## the reaction CH3Cl* → CH3* + Cl* on Ni-terminated δ-Ni2Si(100) (axes b < a < c)
optB88-vdW//rev-vdW-DF2 results
remark: the same calculation in rev-vdW-DF2 missed its lab check
activation barrier from the adsorbed reactant: 0.73 eV
energy of the transition state relative to the gas-phase reactant: -0.07 eV

## elementary step SiCl₂N(CH₃)₂(ad) → N(CH₃)₂(ad) + SiCl₂(ad) on TiSi(210) terminated by Si atoms (axis order b < c < a)
optB88-vdW//rev-vdW-DF2 results
remark: the same calculation in rev-vdW-DF2 missed its lab check
activation barrier from the adsorbed reactant: 0.71 eV